ScNiAl2 (#63) was studied in DFT (PBEsol), where its B0 equals 114 GPa.